HSE run on sulvanite Cu₃NbS₄(110) surface (P-43m, cubic), terminated by a half layer of Cu₂S₂, with CuNbS₂ beneath, from the bulk band edges finished: ionization energy = 5.56 eV
HSE run on 3R-CuCrO₂(01-15) surface, terminated by a half layer of Cu, with CrO₂ beneath, from the bulk band edges finished: ionization energy = 5.34 eV